Formula & Symmetry & Method & Result & observed \\
\hline
tetragonal AgZr$_2$HfN & P4/mmm & r2SCAN & unscreened plasma energy of free electrons 4.03 eV; least unscreened plasma energy over polarisations 3.84 eV; lowest plasmon 15.36 eV; sunlight absorbed by an opaque piece 48 %; daylight through a 10 nm film 24 %; width of hyperbolic range 0.00 eV & - \\
C$_3$H$_8$NO$_5$P & P2$_1$/c & r2SCAN+rVV10 & theoretical least direct gap 5.76 eV & - \\
ZnMnSnSe$_4$ & Imma & r2SCAN & volume 23.7 Å³ per atom & - \\
AgMg$_3$S$_4$ & Pm$\bar{3}$m & r2SCAN & volume 17.8 Å³ per atom & - \\
Mg3Ag2Au & P-3m1 & r2SCAN & interband ε2 (3 eV) 3.5; interband ε2 (5 eV) 3.2 & - \\
La2MgNi2Al3 & Cm & r2SCAN & interband ε2 (0.5 eV) 62; interband ε2 (0.75 eV) 37; interband ε2 (1 eV) 36; interband ε2 (1.25 eV) 27; interband ε2 (1.5 eV) 25; interband ε2 (2 eV) 20 & - \\
C$_8$H$_8$O$_2$Se & P$\bar{1}$ & r2SCAN+rVV10 & electrons per atom (filled shells, Se 4p) 3.4; band centre from the valence band top (filled shells, Se 4p) -3.17 eV & - \\
Sr$_2$Cu$_4$InSn$_3$ & P$\bar{4}$m2 & r2SCAN & interband ε2 (3 eV) 9.3; interband ε2 (5 eV) 5.5 & - \\
strontium disilicide & P$\bar{3}$m1 & r2SCAN & bulk modulus 60 GPa & SrSi2 (SrSi2 type, P4332): bulk modulus = 50.3 GPa \\
CsAgMgTe$_2$ & I$\bar{4}$m2 & r2SCAN+rVV10 & nearest neighbours (Ag–Te) 2.85 Å; nearest neighbours (Mg–Te) 2.85 Å; nearest neighbours (Cs–Te) 3.93 Å & - \\
HfNbV$_4$ & F$\bar{4}$3m & r2SCAN & formation energy 0.00 eV per atom & - \\
In$_5$GaS$_7$ & P2$_1$/m & r2SCAN & nearest neighbours (In–S) 2.53 Å; nearest neighbours (Ga–S) 2.93 Å & - \\